First-principles data

1. Rb2Cu(SO4)2·6H2O in P21/c: r²SCAN formation energy relative to the convex hull 0.0 meV per atom, cohesive energy per atom 3.87 eV atom⁻¹, ρ 2.61 g/cm^3; vs experimental value: density 2.57 g/cm³